Simulation summary

According to PBEsol, at 300 K with vibrations, Ni3Si6As2P7 in Imm2 has a volume at 300 K with vibrations by PBEsol of 17.64 Å³ per atom.

At the r2SCAN+rVV10 level, Sb2O3 in Iba2 shows a density of 5.94 g/cm³, an energy above competing phases of 22 meV/atom and a cohesive energy of 4.26 eV/atom. Experiment gives Sb2O3 (phase not stated) a density of 5.5 g/cm³ and a cohesive energy of 4.14 eV per atom (heats of formation).

At the DFT-HSE06 level, cubic CsSrCl3 in Pm-3m shows a calculated least direct gap of 6.60 eV.

According to DFT-r2SCAN, RbTaB2O6 in Ima2 has a density of 4.53 g/cm³, an energy above competing phases of -4 meV/atom and a cohesive energy of 6.59 eV/atom.

According to DFT-HSE06, BaMnSbF in P4/nmm has a calculated band gap of 1.55 eV.

At the DFT-r2SCAN level, LiCaCd in Imm2 shows a width of the hyperbolic range of photon energy of 0.00 eV, a chroma C* of 7, a lightness L* of 91, a redness a* of 0.00, a yellowness b* of 7 and a least plasma energy over polarisations of 3.91 eV.

At the DFT-r2SCAN level, Na2S in R3m shows a formation energy of -1.22 eV per atom. Experiment gives Na2S (cubic, Fm-3m) a formation enthalpy of -372 kJ/mol, or -1.29 eV/atom (298 K).

At the DFT-HSE06 level, RbTaOCl4 in C2 shows a calculated band gap of 4.23 eV.

At the DFT-r2SCAN level, NbReSi in P-62m shows a phonon-limited resistivity at 300 K along the best direction in r2SCAN of 64.25 μΩ cm.

At the DFT-r2SCAN level, Na2SbO(PO4) in P4/nmm shows a magnetic moment of 0.00 μB per atom.

According to DFT-r2SCAN, NaGaS2 in I-42d has a magnetic moment of 0.00 μB per atom.

According to DFT-r2SCAN, KFeS2 in C2/c has a density of 2.64 g/cm³, an energy above competing phases of -62 meV/atom and a cohesive energy of 3.90 eV/atom. As measured, it has a density of 2.563 g/cm³.

According to r2SCAN+rVV10, Li2Si2O5 in Ccc2 has a density of 2.48 g/cm³, an energy above competing phases of 1 meV/atom and a cohesive energy of 5.87 eV/atom. Experiment gives it a density of 2.454 g/cm³ (orthorhombic).

According to DFT-r2SCAN, Nd2UO6 in Immm (remark: without LO-TO splitting) has a highest zone-center phonon of 641 cm⁻¹.

According to r2SCAN+rVV10, Hg3SbF6 in P-31m has a density of 8.48 g/cm³, a cohesive energy of 2.88 eV/atom and a states at Fermi level of 0.082 per eV per atom.

At the DFT-r2SCAN level, Ta2TcOs in Fm-3m shows a density of 16.98 g/cm³, an energy above competing phases of 11 meV/atom, a cohesive energy of 8.06 eV/atom and a states at Fermi level of 0.52 per eV per atom.

According to r2SCAN+rVV10, PbZrCl2 in P-3m1 has an energy above competing phases of 68 meV/atom and a states at Fermi level of 0.21 per eV per atom.

At the DFT-r2SCAN level, CaGeI4 in Pmma shows an electron effective mass of 0.21 electron masses.

At the HSE06, on the structure from r2SCAN+rVV10, of the electrons alone, at long wavelengths level, KLiBeF4 in P63 shows a refractive index in HSE06 of 1.332 and a birefringence in HSE06 of 0.004.

According to DFT-r2SCAN, NiAs-type TiSe in P63/mmc has a width of the hyperbolic range of photon energy of 0.00 eV, a chroma C* of 9, a lightness L* of 70, a redness a* of 2, a yellowness b* of 9 and a least plasma energy over polarisations of 2.04 eV.

At the DFT-r2SCAN level, B-β CsSnI3 shows a calculated band gap of 0.62 eV.

At the r2SCAN with independent particles and r2SCAN's gap, at long wavelengths level, ilmenite TiSnO3 shows a long-wave birefringence by independent particles of 0.124 and a long-wave refractive index by independent particles of 2.35.

At the DFT-HSE06 level, KBaBi in P63/mmc shows a calculated band gap of 0.30 eV.

According to r2SCAN+U, MnF4 in P43212 has a bulk modulus of 2 GPa.

According to Boltzmann equation in PET-MAD, on a structure that the potential relaxed and DFT didn't, SrHfO3 in Pnma (temperature: 300) has a share of the lattice thermal conductivity that is tunnelling between modes at 300 K by the Boltzmann equation in a learned potential of 12 %, a share of the heat-carrying phonons' scattering that is by four-phonon collisions at 300 K by the Boltzmann equation in a learned potential of 9 % and a free path beyond which half of the heat is carried at 300 K by the Boltzmann equation in a learned potential of 8.6 nm.

At the r2SCAN+rVV10 level, PbCN2 in Pnma (remark: without LO-TO splitting) shows a highest zone-center phonon of 2011 cm⁻¹.

At the DFT-r2SCAN level, K2Li2(SeO3)(SeO4) in P1 shows a calculated band gap of 4.34 eV.

According to DFT (LDA), Zr7Sn in I4/mmm has a density of 7.35 g/cm³ and a states at Fermi level of 1.43 per eV per atom.

At the r2SCAN+rVV10 level, NbO2(ClO2) in Pnc2 shows a magnetic moment of 0.00 μB per atom.

At the r2SCAN, for one domain at 0 K level, Ba4Ti3GeO12 in R3m shows a size of the longitudinal piezoelectric coefficient d along c of 17.5 pC/N.

At the r2SCAN+rVV10 level, Cs3Tl5 in R3m shows a density of 7.37 g/cm³, an energy above competing phases of 88 meV/atom, a cohesive energy of 1.88 eV/atom and a states at Fermi level of 0.48 per eV per atom.

At the DFT-r2SCAN level, ThMo2Si2C in P4/mmm shows a volume of 16.0 Å³ per atom.